Simulation summary

crystal	space group	case	method	remark	result
SnCu3	P63/mmc	manganese atom occupying a copper lattice site, 1 in 18	BEEF-vdW	-	density of states within about 0.4 eV of the Fermi level 0.313 states/eV per atom; spin polarisation near the Fermi level -10.25 %; net spin moment of the cell 3.563 μB; largest spin moment on one atom 3.422 μB
CuP4	P21/c	-	MACE-MPA-0 (machine-learned potential)	-	volume 16.6 Å³ per atom
Si5C7	Pmm2	P substituting for Si (site 4 of 5), 1 in 20	r2SCAN meta-GGA	-	substitution energy 1.48 eV
B2NAs	C2	-	r2SCAN+D3(BJ)	-	lattice constant a 17.88 Å; lattice constant b 4.859 Å; lattice constant c 5.358 Å; density 3.184 g/cm³; mean distance to the nearest neighbour 1.587 Å; β of the conventional cell 97.63 °
Al2Ga2NP3(11-20) slab	P3m1	9.2 Å film	r2SCAN meta-GGA	-	electron affinity 3.64 eV
Co5Fe(10-10) slab	P-3m1	6.8 Å film	HSE12s	doubtful: the cells may differ in a second way, such as a distortion that only some of them made, so their differences needn't come from the stated change	work function 4.52 eV
Hf3Zr3P2As2	Cm	-	PET-OMat-S (machine-learned potential)	doubtful: it relaxed to a cell whose proportions differ from the given one's by over 8%	shear modulus (Hill average) 43.39 GPa; Young's modulus (Hill average) 116.7 GPa; highest zone-centre vibration of the computed cell 336.3 cm⁻¹; energy of mixing from Hf3PAs and Zr3PAs in the Cmcm structure 0.005 meV/atom; Poisson's ratio (Hill average) 0.344; longitudinal speed of sound in a polycrystal 4.638 km/s
Ru2V3(110) slab	P4/mmm	8.4 Å film	HSE06 hybrid DFT	-	calculated band gap 0.00 eV
AlCoTi(010) slab	Cmcm	10.4 Å film	MACE-MPA-0 (machine-learned potential)	-	surface energy 1.70 J/m²
ZnZr6N	P-1	hafnium atom occupying a zirconium lattice site (13-fold site), 1 in 18	PET-MAD-S 1.6 (machine-learned potential)	-	substitution energy 0.05 eV
In5NP3As(010) slab	Cm	8.1 Å film	r2SCAN meta-GGA	-	ionization potential 5.44 eV
VIr3	Pm-3m	Cd substituting for V, 1 in 8	rev-vdW-DF2	doubtful: it includes the strain energy of another functional's geometry	substitution energy 2.88 eV
MoKPO5Cl(100) slab	P4/nmm	9.7 Å film	DFT-LDA	-	largest spin moment on one atom 0.761 μB
ZnPt2Fe(110) slab	P4/mmm	7.8 Å film	r2SCAN meta-GGA	-	density of states within about 0.2 eV of the Fermi level 0.506 states/eV per atom; largest spin moment on one atom 3.427 μB
IrScY(10-10) slab	P-62m	6.1 Å film	DFT (PBEsol)	-	surface energy 1.35 J/m²
Sc4GeTeSe2	P2/m	neutral missing scandium atom (next to 2 Ge, 3 Se and 1 Te), 32-atom cell	r2SCAN meta-GGA	-	density of states within about 0.4 eV of the Fermi level 0.351 states/eV per atom